Calculated properties

GaHf4Se8 (R-3m) by r2SCAN+rVV10 => electrons per atom (filled shells, Ga 4s) 1.8, band centre from the Fermi level (filled shells, Ga 4s) -4.56 eV, electrons per atom (filled shells, Ga 4p) 1.2, electrons per atom (filled shells, Hf 5d) 2.8, electrons per atom (filled shells, Se 4p) 4.5, band centre from the Fermi level (filled shells, Se 4p) -3.86 eV
Ga2ZnPdY (I-4m2) by r²SCAN => electrons per atom (filled shells, Ga 4s) 1.2, band centre from the Fermi level (filled shells, Ga 4s) -6.99 eV, electrons per atom (filled shells, Ga 4p) 2.6, band centre from the Fermi level (filled shells, Ga 4p) -2.83 eV
Ru2YBa3O9 (P63/mmc) by r²SCAN => electrons per atom (filled shells, Ba 5p) 5.9, band centre from the valence band top (filled shells, Ba 5p) -12.12 eV, electrons per atom (filled shells, Y 4d) 1.3, band centre from the valence band top (filled shells, Y 4d) -3.80 eV, electrons per atom (filled shells, Ru 4d) 5.7, band centre from the valence band top (filled shells, Ru 4d) -4.38 eV
CeSrCs2O4 (P2/m) by r²SCAN => electrons per atom (filled shells, Cs 5p) 5.9, band centre from the valence band top (filled shells, Cs 5p) -8.06 eV, electrons per atom (filled shells, Ce 5d) 1.5, band centre from the valence band top (filled shells, Ce 5d) -1.72 eV, electrons per atom (filled shells, Ce 4f) 0.9, band centre from the valence band top (filled shells, Ce 4f) -0.64 eV
ZnAuIr (P4/nmm) by r²SCAN => electrons per atom (filled shells, Ir 5d) 8.1, band centre from the Fermi level (filled shells, Ir 5d) -3.57 eV, electrons per atom (filled shells, Au 5d) 9.8, band centre from the Fermi level (filled shells, Au 5d) -4.76 eV, electrons per atom (filled shells, Zn 3d) 10, band centre from the Fermi level (filled shells, Zn 3d) -7.64 eV
AlZn4Cu4 (I4/mmm) by r²SCAN => electrons per atom (filled shells, Cu 3d) 9.8, band centre from the Fermi level (filled shells, Cu 3d) -3.45 eV, electrons per atom (filled shells, Zn 3d) 10, band centre from the Fermi level (filled shells, Zn 3d) -8.03 eV, electrons per atom (filled shells, Al 3p) 3.4, band centre from the Fermi level (filled shells, Al 3p) -4.31 eV
Co5LiSe8 (F-43m) by r²SCAN => electrons per atom (filled shells, Co 3d) 7.7, band centre from the Fermi level (filled shells, Co 3d) -1.77 eV, electrons per atom (filled shells, Se 4p) 4.5, band centre from the Fermi level (filled shells, Se 4p) -3.47 eV
AgPd4Ba2Sb3 (P-4m2) by r²SCAN => electrons per atom (filled shells, Ba 5p) 6.0, band centre from the Fermi level (filled shells, Ba 5p) -13.40 eV, electrons per atom (filled shells, Pd 4d) 9.4, band centre from the Fermi level (filled shells, Pd 4d) -2.92 eV, electrons per atom (filled shells, Ag 4d) 9.9, band centre from the Fermi level (filled shells, Ag 4d) -4.57 eV
Mn4FeCo10Ge5 (R-3m) by r²SCAN => electrons per atom (filled shells, Ge 4s) 1.4, band centre from the Fermi level (filled shells, Ge 4s) -10.14 eV, electrons per atom (filled shells, Ge 4p) 3.3, band centre from the Fermi level (filled shells, Ge 4p) -4.72 eV
Ga3Ag2La2 (C2/m) by r²SCAN => electrons per atom (filled shells, La 5d) 2.2, band centre from the Fermi level (filled shells, La 5d) -1.94 eV, electrons per atom (filled shells, La 4f) 0.1, band centre from the Fermi level (filled shells, La 4f) -1.60 eV, electrons per atom (filled shells, Ag 4d) 9.7, band centre from the Fermi level (filled shells, Ag 4d) -5.18 eV
CuFe5Ti6 (Immm) by r²SCAN => electrons per atom (filled shells, Ti 3d) 2.9, band centre from the Fermi level (filled shells, Ti 3d) -1.97 eV, electrons per atom (filled shells, Fe 3d) 6.9, band centre from the Fermi level (filled shells, Fe 3d) -1.95 eV, electrons per atom (filled shells, Cu 3d) 9.6, band centre from the Fermi level (filled shells, Cu 3d) -3.66 eV
V4Cu3O12 (Im-3) by r2SCAN+U => electrons per atom (filled shells, Cu 3d) 9.3, band centre from the Fermi level (filled shells, Cu 3d) -3.80 eV, electrons per atom (filled shells, V 3d) 2.9, band centre from the Fermi level (filled shells, V 3d) -4.38 eV, electrons per atom (filled shells, O 2p) 4.9, band centre from the Fermi level (filled shells, O 2p) -4.17 eV
RuCoAs6 (C2/m) by r²SCAN => electrons per atom (filled shells, Co 3d) 7.9, band centre from the Fermi level (filled shells, Co 3d) -1.50 eV, electrons per atom (filled shells, Ru 4d) 7.5, band centre from the Fermi level (filled shells, Ru 4d) -1.91 eV, electrons per atom (filled shells, As 4s) 1.7, band centre from the Fermi level (filled shells, As 4s) -10.62 eV
AuNi4Y (F-43m) by r²SCAN => electrons per atom (filled shells, Y 4d) 2.5, band centre from the Fermi level (filled shells, Y 4d) -2.71 eV, electrons per atom (filled shells, Ni 3d) 8.9, band centre from the Fermi level (filled shells, Ni 3d) -1.58 eV, electrons per atom (filled shells, Au 5d) 9.6, band centre from the Fermi level (filled shells, Au 5d) -4.66 eV
SnPtRhSc (F-43m) by r²SCAN => electrons per atom (filled shells, Sn 5s) 1.3, band centre from the Fermi level (filled shells, Sn 5s) -8.77 eV, electrons per atom (filled shells, Sn 5p) 2.9, band centre from the Fermi level (filled shells, Sn 5p) -4.26 eV
SnCdCu2Se2S2 (C2) by r²SCAN => electrons per atom (filled shells, Cu 3d) 9.8, band centre from the valence band top (filled shells, Cu 3d) -1.82 eV, electrons per atom (filled shells, Cd 4d) 10, band centre from the valence band top (filled shells, Cd 4d) -8.96 eV, electrons per atom (filled shells, Sn 5s) 1.3, band centre from the valence band top (filled shells, Sn 5s) -8.80 eV
Ru3Fe (Pmmn) by r²SCAN => electrons per atom (filled shells, Fe 3d) 6.6, band centre from the Fermi level (filled shells, Fe 3d) -3.15 eV, electrons per atom (filled shells, Ru 4d) 7.2, band centre from the Fermi level (filled shells, Ru 4d) -3.21 eV
IrU3Rb2O12 (R-3m) by r²SCAN => electrons per atom (filled shells, Ir 5d) 6.4, band centre from the valence band top (filled shells, Ir 5d) -3.57 eV, electrons per atom (filled shells, O 2p) 4.6, band centre from the valence band top (filled shells, O 2p) -3.53 eV
Ga3Zn6La2 (P-62m) by r²SCAN => electrons per atom (filled shells, Ga 4s) 1.4, band centre from the Fermi level (filled shells, Ga 4s) -6.49 eV, electrons per atom (filled shells, Ga 4p) 3.0, band centre from the Fermi level (filled shells, Ga 4p) -2.29 eV
C17H15BrO (C2) by r2SCAN+rVV10 => electrons per atom (filled shells, Br 4p) 5.0, band centre from the valence band top (filled shells, Br 4p) -2.31 eV
RbLiTeO3·2H2O (P1) by r²SCAN => electrons per atom (filled shells, Rb 4p) 6.0, band centre from the valence band top (filled shells, Rb 4p) -9.32 eV, electrons per atom (filled shells, H 1s) 0.4, band centre from the valence band top (filled shells, H 1s) -6.80 eV, electrons per atom (filled shells, Te 5s) 1.2, band centre from the valence band top (filled shells, Te 5s) -7.75 eV
Sr12Ti8O27 (P-1) by r2SCAN+U => electrons per atom (filled shells, Ti 3d) 2.0, band centre from the valence band top (filled shells, Ti 3d) -5.67 eV, electrons per atom (filled shells, O 2p) 5.1, band centre from the valence band top (filled shells, O 2p) -4.95 eV
VBr3 (P-1) by r2SCAN+U+rVV10 => electrons per atom (filled shells, V 3d) 3.5, band centre from the valence band top (filled shells, V 3d) -1.89 eV, electrons per atom (filled shells, Br 4p) 5.4, band centre from the valence band top (filled shells, Br 4p) -2.44 eV
Zr6Bi2Sb (P-62m) by r²SCAN => electrons per atom (filled shells, Zr 4d) 3.2, band centre from the Fermi level (filled shells, Zr 4d) -1.95 eV, electrons per atom (filled shells, Bi 6s) 1.6, band centre from the Fermi level (filled shells, Bi 6s) -12.07 eV, electrons per atom (filled shells, Bi 6p) 3.6, band centre from the Fermi level (filled shells, Bi 6p) -3.82 eV
Zn3Zr2 (Cmcm) by r²SCAN => electrons per atom (filled shells, Zr 4d) 3.5, band centre from the Fermi level (filled shells, Zr 4d) -1.57 eV, electrons per atom (filled shells, Zn 3d) 9.9, band centre from the Fermi level (filled shells, Zn 3d) -7.17 eV
Mg8Ir4B (Fd-3m) by r²SCAN => electrons per atom (filled shells, Ir 5d) 8.6, band centre from the Fermi level (filled shells, Ir 5d) -2.42 eV, electrons per atom (filled shells, B 2p) 2.6, band centre from the Fermi level (filled shells, B 2p) -5.30 eV
Ga4IrNi3 (I4/mmm) by r²SCAN => electrons per atom (filled shells, Ga 4p) 2.3, band centre from the Fermi level (filled shells, Ga 4p) -5.01 eV
ZnCuFe (I4mm) by r²SCAN => electrons per atom (filled shells, Fe 3d) 6.8, band centre from the Fermi level (filled shells, Fe 3d) -2.83 eV, electrons per atom (filled shells, Cu 3d) 9.8, band centre from the Fermi level (filled shells, Cu 3d) -3.33 eV, electrons per atom (filled shells, Zn 3d) 10, band centre from the Fermi level (filled shells, Zn 3d) -7.75 eV
NiMg2Sc (Cmcm) by r²SCAN => electrons per atom (filled shells, Sc 3d) 2.1, band centre from the Fermi level (filled shells, Sc 3d) -1.56 eV, electrons per atom (filled shells, Ni 3d) 9.0, band centre from the Fermi level (filled shells, Ni 3d) -1.90 eV
CrAgSrSe3 (P21/m) by r²SCAN => electrons per atom (filled shells, Ag 4d) 9.8, band centre from the valence band top (filled shells, Ag 4d) -4.39 eV, electrons per atom (filled shells, Cr 3d) 4.7, band centre from the valence band top (filled shells, Cr 3d) -2.62 eV, electrons per atom (filled shells, Se 4p) 4.9, band centre from the valence band top (filled shells, Se 4p) -3.02 eV
NiCoHf4 (I422) by r²SCAN => electrons per atom (filled shells, Hf 5d) 3.1, band centre from the Fermi level (filled shells, Hf 5d) -1.87 eV, electrons per atom (filled shells, Co 3d) 7.9, band centre from the Fermi level (filled shells, Co 3d) -2.11 eV, electrons per atom (filled shells, Ni 3d) 8.8, band centre from the Fermi level (filled shells, Ni 3d) -2.59 eV
Ru3La2Ge5 (Ibam) by r²SCAN => electrons per atom (filled shells, La 5d) 2.2, band centre from the Fermi level (filled shells, La 5d) -2.79 eV, electrons per atom (filled shells, La 4f) 0.2, band centre from the Fermi level (filled shells, La 4f) -1.83 eV, electrons per atom (filled shells, Ru 4d) 7.4, band centre from the Fermi level (filled shells, Ru 4d) -2.26 eV